[DFT-r2SCAN] MgLaLuO4 [I4mm]: volume = 12.6 Å³/atom
[r²SCAN+D3(BJ)] Zr2Se3Te [Cm], -0.5% biaxial strain in the (100) plane: strain energy = 0.585 meV atom⁻¹, mean in-plane normal stress in the tension-positive convention = -0.615 GPa
[DFT-r2SCAN] GeSi3O8 [Fmm2], at 3 GPa: cell length a = 5.299 Å, b lattice parameter = 12.61 Å, c lattice constant = 12.86 Å, ρ_calc = 2.202 g/cc, ⟨d_NN⟩ = 1.603 Å, shortest center-to-vertex distance in the Si coordination polyhedron = 1.584 Å
[WC] ScInN2 [R-3m], -1.2% biaxial strain in the (0001) plane: volume = 11.8 Å³/atom